First-principles data

formula; symmetry; system; method; remark; result
V3GeC; Cmcm; r2SCAN structure, axes a < c < b; r2SCAN with spin–orbit coupling + Boltzmann transport with a constant relaxation time; "the same calculation in r2SCAN missed its lab check on Hall coefficients for a constant mean free path; so anisotropic that a polycrystal's value can lie far from the mean"; "weak-field ordinary Hall coefficient at 295 K with the magnetic field along the a axis -1.62 ×10⁻¹⁰ m³/C; ordinary low-field Hall coefficient RH for B ∥ b at 295 K (negative for electrons) -0.502 ×10⁻¹⁰ m³/C; ordinary Hall coefficient R0 in the low-field limit (T = 295 K, H ∥ c, negative for electrons) -8.03 ×10⁻¹⁰ m³/C; low-field ordinary Hall constant at 295 K, averaged over field directions (positive if hole-like) -3.38 ×10⁻¹⁰ m³/C"
SrPtAs; P63/mmc; r2SCAN structure; r2SCAN with spin–orbit coupling; -; "areal ballistic conductance for transport normal to the (0001) plane 0.0918 ×10¹⁵ S/m²; areal ballistic conductance for transport normal to the (10-10) plane 0.592 ×10¹⁵ S/m²; areal ballistic conductance for transport normal to the (11-20) plane 0.607 ×10¹⁵ S/m²; areal ballistic conductance for transport normal to the (10-11) plane 0.551 ×10¹⁵ S/m²"
(21-30)-oriented 180° domain wall in CuI with the wurtzite structure; -; IDB* model, kink interval 2½ cells, step mechanism: kink motion, biaxial strain (in the plane perpendicular to the polarization axis): +3%; HSE06 on r2SCAN+rVV10 geometries; "not checked against measurements; small changes of the gap are unreliable"; "calculated energy gap (of a single domain, on the supercell's k-mesh) 2.6 eV; calculated energy gap (with the walls, on the supercell's k-mesh) 2.6 eV; upward shift of the valence band top from its single-domain position -0.03 eV; conduction band offset relative to a single domain -0.06 eV"
OH-terminated α-cristobalite SiO₂(101) bearing 4.9 single Si–OH groups per square nanometer; -; "Zr atom (in C16H42N4Zr; bonded to 4 N, and to O of the surface) of reacted Zr(NEt2)4 (turned into C16H42N4Zr (with H2 from the slab, on O)), surface coverage 0.61 nm⁻²"; r2SCAN+rVV10; other products may be lower; "smallest bonded Zr–N distance 2.02 Å; largest bonded Zr–N distance 2.41 Å; adsorbate–surface Zr–O bond length 2.04 Å; perpendicular height above the outermost heavy atom of the adsorbate-free substrate 2.1 Å"
sinoite (Si₂N₂O); -; complex of Al at the Si position and a missing O atom (Al_Si–V_O), charge +1, atom: Al with 3 N at 1.75 to 1.76 Å, part of the defect; PBEsol ΔSCF on r2SCAN geometries; such values missed their lab check, which had only other elements; ΔEB(Al 2p) relative to Al_Si (q = -1) 2.07 eV
monoclinic ZrO₂; -; La at the Zr position (La_Zr), global-minimum configuration found for each charge state; r2SCAN meta-GGA; not checked against measurements; "relaxation volume of the defect with charge -1, electron chemical potential at the VBM 13.9 Å^3; charge-state -1 relaxation volume, Fermi level pinned to the conduction band edge 13.8 Å^3; slope of defect formation energy vs. (001) biaxial tensile strain, charge state -1, Fermi level at VBM -263 meV/%; linear coefficient of E_f(ε) for uniaxial stress in the [100] direction, ε > 0 in tension, charge state -1, εF at the VBM -102 meV/%"
a-InGaZnO (In:Ga:Zn = 1:1:2); -; "Zn atom (bonded to 4 O; to 5 O without the defect; 3.99 Å from the defect) at an O vacancy holding two H (charge 0; as two H on metals; the missing O was bonded to 2 In and 2 Zn; nearest metals Zn at 2.1 Å, Zn at 2.2 Å, In at 2.2 Å, In at 2.5 Å and Zn at 3.5 Å)"; r2SCAN meta-GGA; "not checked against measurements; a learned potential made the glass; with the core hole its sign may differ"; "Zn 1s BE shift (initial state only) vs. mean Zn BE of the defect-free film 0.00 eV; defect-induced initial-state shift in the Zn 1s binding energy of the same atom 0.01 eV"
bare W(110); -; "surface W atom (bonded to 10 W, and to S of the adsorbate; level with the adsorbate-free surface's top heavy atom; one of 3 alike) beside reacted H2S (split into S (on W) and 2 × H (on W)), coverage 0.88 per nm²"; r2SCAN+rVV10; other products may be lower; "shortest W–W bond length 2.69 Å; longest W-W bond distance 3.30 Å; W(surface)-S(adsorbate) bond distance 2.40 Å"